Calculated properties

Sr3BN3 (P4/mmm) was studied in HSE06+SOC, where its undoped Seebeck coefficient (a, 900 K) equals -23 μV/K and its undoped Seebeck coefficient (c, 900 K) equals -835 μV/K.